DFT results

With DFT-HSE06, we obtain for MgAgAlSe₃ (Cm) (-2% uniaxial strain along [010]) a maximum first-shell bond length around magnesium of 2.621 Å and an average transverse strain of 0.599 %.
With DFT-r2SCAN, we obtain for Mg₃Sc₂Co₂ (C2/m) (-2.4% uniaxial strain along [001]) a maximum first-shell bond length around magnesium of 3.335 Å and an average transverse strain of 0.799 %.
Calculations on MgCd₃Zn₂Se₆ (Cm) (-1% biaxial strain in the (001) plane) with DFT-r2SCAN yield a maximum first-shell bond length around magnesium of 2.627 Å and a perpendicular strain ε_⊥ along the (001) normal of 1.136 %.
Calculations on Mg₂Au₂Ga (Immm) (+3% biaxial strain in the (010) plane) with DFT-r2SCAN yield a maximum first-shell bond length around magnesium of 3.640 Å and a perpendicular strain ε_⊥ along the (010) normal of -2.192 %.
Calculations on Sr₂CaMgCu₄Sb₄ (C2/m) (+0.5% biaxial strain in the (001) plane) with DFT-r2SCAN yield a maximum first-shell bond length around magnesium of 3.228 Å and a perpendicular strain ε_⊥ along the (001) normal of -0.294 %.
Calculations on MgZr₄N₅ (Immm) (-1.5% biaxial strain in the (001) plane) with DFT-r2SCAN yield a maximum first-shell bond length around magnesium of 2.262 Å and a perpendicular strain ε_⊥ along the (001) normal of 0.937 %.
Calculations on MgHgZn2TeSe3 (Cm) (+3% biaxial strain in the (001) plane) with DFT-HSE06 yield a maximum first-shell bond length around magnesium of 2.780 Å and a perpendicular strain ε_⊥ along the (001) normal of -3.760 %.
With DFT-r2SCAN, we obtain for MgCd₃Ga₅ (Fmm2) a maximum first-shell bond length around magnesium of 3.064 Å.
Calculations on MgZnSSe (Pm) (-0.8% biaxial strain in the (001) plane) with DFT-PBEsol yield a maximum first-shell bond length around magnesium of 2.545 Å and a perpendicular strain ε_⊥ along the (001) normal of 0.692 %.
With DFT-HSE06, we obtain for wurtzite-stannite MgCu₂SiS₄ (+1.5% biaxial strain in the (100) plane) a maximum first-shell bond length around magnesium of 2.484 Å and a perpendicular strain ε_⊥ along the (100) normal of -1.348 %.
Calculations on Mg₂Zn₄Se₅Te (Cm) (+2% biaxial strain in the (100) plane) with DFT-HSE06 yield a maximum first-shell bond length around magnesium of 2.756 Å and a perpendicular strain ε_⊥ along the (100) normal of -1.310 %.